Calculated properties

Q: What does DD-r²SCAN give for a vacancy of O in α-SnO (P4/nmm) (net spin 0 μB at charge +2 and 1 μB at charge +1) (remark: one charge is never the lowest (negative U))?
A: The ΔQ (+2/+1) is 4.44 amu^½ Å and the maximum displacement of any atom between the q = +2 and q = +1 geometries is 0.24 Å.

Task: estimate the PBE0-D3(BJ)/SMD//B3LYP-D4 result for the aqueous reaction Si(NH2)2(OH)-NHSiH3 + H3PO4 + H3O⁺ (Si–N cleavage, silicon nitride cluster model) (1 M pre-complexed etchant, +3 explicit H2O, associative route) (remark: this method missed its lab check).
Answer: ΔG(INT3, adduct) vs. separated reactants at 25 °C -70.1 kJ mol⁻¹

Task: estimate the LAK + defect scattering theory result for P on Si's site near Si on Co's site in CoSi (P2_13) (remark: not checked against measurements; only the initial slope, as a whole at.% may add far less; another form has nearly the same energy; may not be converged with the cell's size).
Answer: Δρ0/c in the dilute limit 5340 μΩ cm per at.%

Task: estimate the G0W0@ωB97X-D3(BJ)//ωB97X-D3(BJ) result for gaseous PbCl2 (name: lead dichloride).
Answer: electron binding energy of occupied level 1, numbered downward from the highest with degenerate levels taken together 10.5 eV

Task: estimate the r²SCAN on r²SCAN+rVV10 geometries result for a Ti atom (bonded to 4 I, and to 2 O of the surface) of intact adsorbed TiI4 on amorphous HfO2 surface at a coverage of 6.7 OH per nm² (adsorption density 0.84 nm⁻²) (remark: one small patch, and a learned potential made the glass; less sure, as electrons probably drifted into a level that the hole pulls down).
Answer: QTAIM charge of Ti in the presence of the core hole, including the hole's charge 1.60 e and screening electrons gained by the adsorbate with the core hole (Bader count, which overstates charge transfer) 0.30

Q: What does r²SCAN-D4//ωB97X-D3(BJ) give for the reactant complex of the gas-phase protolysis Mo((CH3)3CN)2Cl2 + HCOOH → Mo((CH3)3CN)2(HCOO)Cl + HCl (multiplicity = 1) (remark: not checked against measurements)?
A: The enthalpy change from the free reactants at 298 K is -41.4 kJ mol⁻¹.

Q: What does HSE06 on r²SCAN geometries give for an O atom (bonded to 2 In and 3 Zn at 2.05 to 2.44 Å) in amorphous oxide of In and Zn in the atomic ratio 1:5 (defect-free, melt-quenched sample 5) (remark: such values missed their lab check; a learned potential made the glass)?
A: The nuclear quadrupole coupling constant C_Q of ¹⁷O is -1.42 MHz.

Task: estimate the hybrid DFT (HSE06) result for C at the Al position (C(Al)) in α-Al2O3 (R-3c) (μ_tot(q = 0) = 1 μB, μ_tot(q = -1) = 0 μB) (remark: it has rearranged away from the named sites; such values missed their lab check).
Answer: FWHM at 0 K of the luminescence from hole capture by a centre of charge -1 0.92 eV

Q: What does harmonic transition-state theory on r²SCAN+rVV10//rev-vdW-DF2 give for SiH4* → SiH3* + H* on Ni-precovered, Si-terminated NiSi2(111) (13.0 Ni/nm²) (lateral cell area: 1.15 nm²) (remark: the same calculation in rev-vdW-DF2 missed its lab check on clean surfaces' barriers)?
A: The log10(kf/s⁻¹) at 200 °C is 12.0, the log10(kf/s⁻¹) at 300 °C is 12.2, the log10(kf/s⁻¹) at 400 °C is 12.4, the base-10 logarithm of the per-site reverse rate constant in s⁻¹ at 300 °C and unit coverages is 7.1 and the log10 of the reaction probability per incident gas molecule at 300 °C is 0.0.

Task: estimate the DFT (r2SCAN) result for an In atom (bonded to 6 O; 2.87 Å from the defect) at interstitial H (charge -1; as a hydroxyl; nearest metals Ga at 2.3 Å, Ga at 2.6 Å, Zn at 2.6 Å, Ga at 2.7 Å and In at 2.9 Å) in non-crystalline In–Ga–Zn oxide with [In]:[Ga]:[Zn] = 3:2:1 (remark: such values missed their lab check, which had only other elements; a learned potential made the glass; it may ionize in a larger cell; metals trap two of the electrons, and in HSE06 such forms are almost never as stable as charge +1).
Answer: quadrupole coupling constant C_Q of ¹¹⁵In 154 MHz and EFG asymmetry parameter η 0.84

Q: What does PBEsol on rescaled r²SCAN geometries give for the Cu-F complex (substitutional Cu and off-center substitutional F on two Mo sites) in Mo (Im-3m) (108-site supercell, pair separation 2.38 Å, lattice-site separation 3.15 Å, no common host neighbors, F coordinated by 4 Mo) (remark: the same calculation in r2SCAN missed its lab check on indium's pairs in Cu and Ag; may include binding to the vacancy beside F; the interaction reaches far, so further shells and periodic images may matter)?
A: The binding energy Eb (positive values indicate an attractive interaction) is 0.381 eV.

Q: What does optB88-vdW//rev-vdW-DF2 give for CH2CCHCC* → CH2CCH* + C2* on the Al/Cu-terminated η2-CuAl(001) surface, indexed with b < c < a (remark: the same calculation in rev-vdW-DF2 missed its lab check; the surface itself rearranges)?
A: The forward activation barrier from the adsorbed reactant is 1.78 eV.

Task: estimate the DFT (r2SCAN) result for a Zn atom (bonded to 4 O; 3.26 Å from the defect) at an O vacancy (charge 0; the missing O was bonded to 2 In and 2 Zn; nearest metals Zn at 2.1 Å, Zn at 2.2 Å, In at 2.3 Å, In at 2.6 Å and Zn at 3.3 Å) in amorphous In-Zn oxide (In:Zn = 1:2) (remark: such values missed their lab check; a learned potential made the glass).
Answer: ⁶⁷Zn quadrupole coupling C_Q (eQV_zz/h) 28.7 MHz and EFG asymmetry parameter η 0.64

Task: estimate the DFT (r2SCAN) result for a Ga atom (bonded to 4 O; 3.07 Å from the defect) at an O vacancy (charge 0; the missing O was bonded to 1 In, 1 Ga and 1 Zn; nearest metals Ga at 1.7 Å, Zn at 1.7 Å, In at 2.9 Å, Ga at 3.1 Å and Ga at 3.2 Å) in amorphous In-Ga-Zn oxide (In:Ga:Zn = 1:2:1) (remark: not checked against measurements; a learned potential made the glass; includes a lasting rearrangement of the glass; with the core hole its sign may differ).
Answer: initial-state contribution to the Ga 1s binding energy shift from the average over Ga atoms in the defect-free film 0.10 eV and Ga 1s BE shift (initial state only, same atom, defective minus pristine) 0.09 eV

Task: estimate the r²SCAN+rVV10 result for the etch step (*Si)2(*SiBr)SiBr + HF(g) → (*Si)2SiBrF + *SiHBr (HF breaking the Si-Si dimer bond) on Si(100)-2×1 with the dangling bond of every dimer atom saturated by one Br (1.18 nm² slab model) (remark: this method missed its lab check on barriers).
Answer: activation energy from the adsorbed state 1.97 eV, barrier height relative to the separated reactants 1.72 eV, reverse activation barrier 1.98 eV and overall reaction barrier, taken as the greatest climb from any state to one after it 1.97 eV

Task: estimate the r²SCAN+rVV10 result for the reaction AlCl3(g) → AlCl2* + Cl* (dissociative adsorption; AlCl2 goes to the N rest atom and Cl to the Al adatom) at an adatom and the nearest rest atom (bare Al and bare N) on clean AlN(000-1)-(2×2) surface with Al adatoms (lateral cell size 1.00 nm²) (remark: charges from the smooth valence density).
Answer: effective Bader charge at the TS geometry of the N atom taking part in the reaction -2.40 e and effective Bader charge at the TS geometry of the Cl atom taking part in the reaction -0.83 e